When Li5NbO4 (P63/mmc, #194) is calculated with r²SCAN, the total magnetic moment per atom is 0.00 μB/atom. When InGa2AlO6 (R3, #146) is calculated with r²SCAN, the total magnetic moment per atom is 0.00 μB/atom. We ran HSE06+D3 on YTaF8 (P21, #4) and found that its total magnetic moment per atom is 0.00 μB/atom. When Fe2Ga2Ge3 (P-4m2, #115) is calculated with r²SCAN (remark: the magnetic order is undecided), the total magnetic moment per atom is 0.73 μB/atom.